{"formula": "cubic NiSe8Zn5", "sg": "F-43m", "xc": "PBEsol", "density of states within about 0.4 eV of the Fermi level [states/eV per atom]": 0.694}
{"formula": "W2TiMoTe8", "sg": "P3m1", "xc": "rev-vdW-DF2", "density of states within about 0.4 eV of the Fermi level [states/eV per atom]": 0.331}
{"formula": "trigonal Hf4Se5Te5W", "sg": "P3m1", "xc": "LAK", "remark": "doubtful: the average over energy may be far from the value at the Fermi level itself, and can even change the other way", "density of states within about 0.4 eV of the Fermi level [states/eV per atom]": 0.261}
{"formula": "Sn3CoNi12", "sg": "P4/mmm", "xc": "PBEsol", "density of states within about 0.4 eV of the Fermi level [states/eV per atom]": 0.953, "spin polarisation near the Fermi level [%]": -36.29, "largest spin moment on one atom [μB]": 1.888}
{"formula": "rhombohedral I2Zr", "sg": "R-3", "xc": "OFR2", "density of states within about 0.4 eV of the Fermi level [states/eV per atom]": 0.688}
{"formula": "monoclinic HfSe8TaTiZr", "sg": "Cm", "xc": "LDA", "density of states within about 0.4 eV of the Fermi level [states/eV per atom]": 0.380}
{"formula": "NpMn2Si2", "sg": "P4/mmm", "xc": "rMS-RPBEl", "remark": "doubtful", "density of states within about 0.4 eV of the Fermi level [states/eV per atom]": 1.112, "spin polarisation near the Fermi level [%]": -57.22, "largest spin moment on one atom [μB]": 3.455}
{"formula": "Pu2C3-type C3Y2", "case": "-2% uniaxial strain along [110]", "xc": "mBEEF", "density of states within about 0.4 eV of the Fermi level [states/eV per atom]": 0.277, "energy relative to the unstrained cell [meV/atom]": -1.773, "uniaxial stress, positive in tension [GPa]": -2.675}